the transition state of the gas-phase reaction Hf(CH3O)(MeCp)2(CH3) + HOSiH2OSiH2OH → Hf(OSiH2OSiH2OH)(CH3O)(MeCp)(CH3) + MeCpH, singlet path, step 2 of 2; path: direct proton transfer from the second OH; second reactant: a molecular model of a pair of neighbouring silanols; surface modeled: silica; MeCpH: 1-methylcyclopentadiene
functional: ωB97X-D3(BJ)
Hf–O separation for the bond created by the reaction: 2.27 angstrom
Mayer bond order of the new Hf–O bond made by the reaction: 0.41
H–C separation for the bond created by the reaction: 1.10 angstrom
Mayer bond order of the new H–C bond made by the reaction: 0.91
H–O separation for the bond created by the reaction: 1.22 angstrom
Mayer bond order of the new H–O bond made by the reaction: 0.45

HfSiO4 (space group I41/amd), B on Si's site next to interstitial H, charge +1, spin 1/2, about C1 symmetry, nucleus: O with 1 B at 1.41 Å and 2 Hf at 2.17 to 2.28 Å, 2.44 Å from the atom with the most spin
functional: PBEsol on HSE06 geometries
¹⁷O A_iso: -6.61 MHz
axial component of the ¹⁷O hyperfine tensor, (A∥ − A_iso)/2: -20.7 MHz
eQV_zz/h at the ¹⁷O nucleus: -3.10 MHz
net unpaired spin inside the atomic Voronoi polyhedron: 0.132 electrons

(001)Si/SiO2 structure at 1.5% equibiaxial compressive strain, Si atom (bonded to 3 Si at 2.34 to 2.40 Å; 3.5 Å from the defect's centre; 7.6 Å into the Si from the interface) at a Si vacancy (charge -2; 7.7 Å into the Si from the interface) in a stack
functional: r2SCAN ΔSCF on HSE06 geometries
remark: atoms' shifts narrowly missed their lab check; one small model of the interface; the frozen core made Si's shifts 12% too large in test molecules
Si 2p core-level binding-energy shift ΔE_B from the average peak position inside the pristine silicon: -1.04 eV

a-In–Ga–Zn–O with cation ratio In:Ga:Zn = 3:2:1, Ga atom (bonded to 5 O; 4.00 Å from the defect) at an O vacancy holding one H (charge -1; as H on metal; the missing O was bonded to 1 In and 2 Ga; nearest metals Ga at 1.8 Å, In at 2.4 Å, Ga at 2.8 Å, In at 3.4 Å and Ga at 3.5 Å)
functional: r2SCAN
remark: such values missed their lab check; a learned potential made the glass; it may ionize in a larger cell; metals trap two of the electrons, and in HSE06 such forms are almost never as stable as charge +1
⁷¹Ga quadrupole coupling constant (C_Q): 13.0 MHz
quadrupole asymmetry parameter η: 0.80

Ge–O bond cleavage in Ge(OGeH3)(OH)2-OGeH3 (a cluster model of GeO2) by H3PO4 in aqueous solution, 3 further explicit waters, etchant at 1 mol/L, associative path
functional: ωB97M-V/C-PCM//B3LYP-D4
remark: this method missed its lab check
G(reactant complex) − G(separated reactants) at 25 °C: 2.5 kJ mol⁻¹
Gibbs energy change from the separated reactants to the first intermediate (adduct) at 25 °C: 11.5 kJ mol⁻¹
Gibbs free energy change from the separated reactants to the second intermediate, an adduct, at 25 °C: 19.5 kJ mol⁻¹
relative free energy of TS2 at 25 °C (Ge-O cleavage, separated reactants taken as zero): 25.1 kJ mol⁻¹
product-complex free energy at 25 °C, referenced to the free reactants: 13.4 kJ mol⁻¹

parallel bilayer of GaSe-type AlSe on HfSe2 midway between AbC AbbA and AbC BccB stacking, sites lettered from the bottom, anions in capitals, strained to a common lattice
functional: LDA
remark: not checked against measurements
energy relative to AbC AbbA stacking: 24.54 meV per unit cell
interlayer distance between facing atomic planes: 3.159 angstrom
dipole potential step (upper vacuum relative to lower vacuum): 117.2 mV

surface reaction CH3OH* → CH3* + OH* on Ir(211) precovered with 1.6 (Cp)/nm², 1.82 nm² cell
functional: rev-vdW-DF2
remark: this method missed its lab check on clean surfaces' barriers; the clean surface's cell may differ in width
transition-state destabilization relative to the clean surface, both energies referenced to the gas (positive = less stable): 0.13 eV

an extra Rh atom in amorphous Ta3N5, mean over cells' lowest sites
functional: HSE06 on r2SCAN geometries
remark: not checked against measurements; a learned potential made the glass; charge or spin leaves the guest in some cells; a charge between them is left out, as it didn't stay on the guest
charge-state transition level (+1/-1) referenced to the VBM: 1.83 eV

zircon (ZrSiO4), hydrogen interstitial defect complexed with an oxygen vacancy, charge -2, spin 1/2, about C1 symmetry, nucleus: H with 2 Zr at 1.87 to 2.02 Å, 1 Si at 2.01 Å and 1 O at 2.12 Å, part of the defect, 1.87 Å from the atom with the most spin
functional: DD-PBE0 on HSE06 geometries
¹H Fermi contact coupling: -12.9 MHz
¹H anisotropic hyperfine constant b (A∥ = a + 2b): -6.07 MHz
net unpaired spin inside the atomic Voronoi polyhedron: 0.114 electrons

bare monoclinic HfO2(-111), ordered monolayer of the carboxylic acid C7H5F9O2 (R-COOH → RCOO* + H*, R = 1H,1H,2H,2H-perfluorohexyl, H* on a surface anion), 2.29 molecules per nm², 1 per cell
functional: optB88-vdW on rev-vdW-DF2 geometries
remark: this kind of calculation missed its lab check; such changes were mostly too negative
work function change upon coating (vacuum level shift, no band bending): -0.38 eV

bare Mo(110), band of the symmetric C-H stretch of CH3 bonded to N (one mode per cell) at the reacting site after the step NMe2* → MeN=CH2* + H* (earlier: NMe2 is adsorbed alone), 1.1 nm² cell
functional: PBEsol
remark: not checked against measurements; the product may have lower forms
infrared intensity I_⊥ (per cell, field perpendicular to the surface plane): 18 km/mol

gallium zinc oxide (amorphous, 1 Ga per 1 Zn), O atom (bonded to 2 Ga and 2 Zn; 3.68 Å from the defect) at interstitial H (charge +1; as a hydroxyl; nearest metals Ga at 2.4 Å, Zn at 2.4 Å, Ga at 3.0 Å, Zn at 3.1 Å and Zn at 3.5 Å)
functional: LAK on r2SCAN geometries
remark: such values missed their lab check; a learned potential made the glass
oxygen-17 quadrupolar coupling C_Q: 2.37 MHz

SiO2 on Si0.5Ge0.5(001) pseudomorphic to Si, Si dangling bond (backed by two Si and one Ge, a model of the Pb1 centre) near the interface, 1.0 Å into the Si0.5Ge0.5 from interface 1, total charge 0, reaction: Si• + H2O → Si-OH + H
functional: r2SCAN+rVV10
remark: one path at one site in one model; the released atom ends up bonded, not free; an end point may not be fully relaxed; not checked against measurements
E_IS − E(DB⁰) − E(H2O, gas): -0.52 eV
E_TS relative to neutral DB + H2O(g): 1.22 eV

nickel disilicide (space group Fm-3m), cobalt replacing nickel, rich limits set by the pure elements or spontaneous vacancies, ignoring other compounds
functional: RPBE on r2SCAN geometries
remark: not checked against measurements
Co impurity formation energy in the Ni-rich limit, referenced to bulk Co: -0.57 eV
Co impurity formation energy in the Si-rich limit, referenced to bulk Co: -1.51 eV

gallium zinc oxide (amorphous, 1 Ga per 2 Zn), O atom (bonded to 2 Ga and 2 Zn; 2.74 Å from the defect) at an O vacancy holding one H (charge +1; as H on metal; the missing O was bonded to 3 Ga; nearest metals Ga at 1.8 Å, Ga at 1.9 Å, Ga at 2.5 Å, Zn at 3.4 Å and Zn at 3.6 Å)
functional: r2SCAN
remark: not checked against measurements; a learned potential made the glass; includes a lasting rearrangement of the glass; without the cell's charged background, about 0.2 eV higher per unit of positive charge; with the core hole its sign may differ
O 1s XPS binding energy shift (initial-state approximation) referenced to the mean of all O sites in the defect-free film: 0.12 eV
initial-state oxygen 1s core-electron binding energy minus that of the same atom without the defect: -0.23 eV

2H-aluminium nitride, germanium replacing aluminum complexed with calcium replacing aluminum, charge -1, spin 1/2, about C1 symmetry
functional: r2SCAN on HSE06 geometries
remark: this charge is never the stable one
combined contribution of all aluminum atoms to the net spin magnetisation: 0.17 electrons
combined contribution of all calcium atoms to the net spin magnetisation: 0.00 electrons
combined contribution of all germanium atoms to the net spin magnetisation: 0.28 electrons
combined contribution of all nitrogen atoms to the net spin magnetisation: 0.54 electrons